Calculated properties

With LDA, we obtain for ZrNb₄Mn₅(110) surface [#123] (4.3 Å film) a calculated band gap of 0.00 eV.
Calculations on Mo₄Rh₈Co₃Ni [#8] with HSE yield a calculated band gap of 0.00 eV.
Calculations on Y₂O₃ [#167] with HSE yield a calculated band gap of 6.10 eV. As measured, Y2O3 (cubic, Ia-3) has a band gap of 5.6 eV.
Calculations on BaSrCaPbSe₄ [#10] with HSE yield a calculated band gap of 2.81 eV.
Calculations on AuSn₂(001) surface [#15] (6.4 Å film) with HISS yield a calculated band gap of 0.00 eV. In the lab, bulk AuSn2 (Pbca) shows a band gap of 0 eV (a metal, no gap).
Calculations on Ag₂CdGeSTe₃ [#40] with HSE yield a calculated band gap of 0.46 eV.
Calculations on Nb₂Mo₂O₁₁ [#166] with optB86b-vdW yield a calculated band gap of 2.27 eV.
With HISS, we obtain for ZrTa2NbN4 [P-6m2] a calculated band gap of 0.00 eV.
Calculations on Cd₆SSe₄Te(100) surface [#5] (12.9 Å film) with r²SCAN yield a calculated band gap of 1.60 eV.
Calculations on SrAg₂GeS₄(001) surface [#23] (11.4 Å film) with HISS+SOC yield a calculated band gap of 2.56 eV. When bulk SrAg2GeS4 (tetragonal) is measured, the band gap is 1.73 eV.
Calculations on BaIn₃Bi₂(110) surface [#12] (10.6 Å film) with r²SCAN yield a calculated band gap of 0.00 eV.
Calculations on Sc₃RuRh₂Ga₃ [#189] with r²SCAN yield a calculated band gap of 0.00 eV.
With r²SCAN+D3(BJ)-ATM, we obtain for ScO(112̄0) surface [#166] (6.6 Å film) a calculated band gap of 0.00 eV.
Calculations on KLiPdCl₆(112̄0) surface [#149] (9.4 Å film) with HISS yield a calculated band gap of 1.04 eV.
Calculations on CaB₂C₂ [#140] with HSE yield a calculated band gap of 1.03 eV.
With HSE, we obtain for an isolated sheet of SnHgSe₂ [#160] (2 layers) a calculated band gap of 0.27 eV.